The (11-20) surface of RuTlF6 [R-3m] (11.6 Å film) was studied in r2SCAN, where its VBM depth below vacuum equals 8.30 eV.
Within r2SCAN+D3(BJ), a free-standing 2D crystal of indium monosulfide [R-3m] (1-layer-thick film) is found to have a VBM depth below vacuum of 6.62 eV.
Within TM, the (001) surface of Cd2CuP2O8 [P-1] (19.5 Å film) is found to have a VBM depth below vacuum of 6.37 eV.
The (110) surface plane of Zn3S2Se [Cmc21] (d_slab = 7.6 Å) was studied in r2SCAN, where its VBM depth below vacuum equals 6.33 eV.
The (11-20) surface of Sn2Ge3C [P3m1] (3.9 Å film) was studied in optB88-vdW, where its VBM depth below vacuum equals 4.52 eV.
Within PBEsol+D3, the (010) surface plane of InGa4PAs4 [Imm2] (d_slab = 4.0 Å) is found to have a VBM depth below vacuum of 5.04 eV.
The (100) surface plane of Ac4CoCl5 [Immm] (d_slab = 8.0 Å) was studied in r2SCAN, where its VBM depth below vacuum equals 2.65 eV.
Within r2SCAN, the (100) surface plane of SrInN [P4/nmm] (d_slab = 3.8 Å) is found to have a VBM depth below vacuum of 2.80 eV.
The (11-20) surface plane of InBP2 [P3m1] (d_slab = 5.4 Å) was studied in HSE06, where its VBM depth below vacuum equals 5.14 eV.
Within LDA, a sheet of ZrS3 [P21/m] (2 layers) is found to have a VBM depth below vacuum of 6.11 eV.
The (11-20) surface of CsRbZn2P2 [P-3m1] (8.1 Å film) was studied in LDA, where its VBM depth below vacuum equals 3.48 eV.
Within HSE06, the (110) surface plane of Ti2V2GaS8 [Imm2] (d_slab = 4.8 Å) is found to have a VBM depth below vacuum of 6.12 eV.